Simulation summary

[rev-vdW-DF2] CH3CHNCH3 on the Sc/Si-terminated ScSi(010) surface (c < a < b setting) (remark: this method missed its lab check on binding energies; the program warned about an electronic state): harmonic free energy of adsorption at 10 Pa and 200 °C = -0.30 eV, harmonic free energy of adsorption at 10 Pa and 300 °C = -0.03 eV, harmonic free energy of adsorption at 10 Pa and 400 °C = 0.23 eV
[rev-vdW-DF2] TiF4/C54-TiSi2(131) (Si/Ti-terminated, axis convention a < b < c) (remark: this method missed its lab check on binding energies; some starts fell apart, so it may be short-lived): harmonic free energy of adsorption at 10 Pa and 200 °C = -1.30 eV, harmonic free energy of adsorption at 10 Pa and 300 °C = -1.05 eV, harmonic free energy of adsorption at 10 Pa and 400 °C = -0.80 eV
[r2SCAN+rVV10//rev-vdW-DF2] adsorbed CH3NH2 on Si-terminated tetragonal MoSi2(112) (remark: the same calculation in rev-vdW-DF2 missed its lab check on binding energies): harmonic free energy of adsorption at 10 Pa and 200 °C = -0.14 eV, harmonic free energy of adsorption at 10 Pa and 300 °C = 0.10 eV, harmonic free energy of adsorption at 10 Pa and 400 °C = 0.34 eV
[r2SCAN+rVV10//rev-vdW-DF2] CpH adsorbed on Si-terminated MnP-type RhSi(011) (axes b < a < c) (remark: the same calculation in rev-vdW-DF2 missed its lab check on binding energies): harmonic free energy of adsorption at 10 Pa and 200 °C = -0.57 eV, harmonic free energy of adsorption at 10 Pa and 300 °C = -0.29 eV, harmonic free energy of adsorption at 10 Pa and 400 °C = 0.00 eV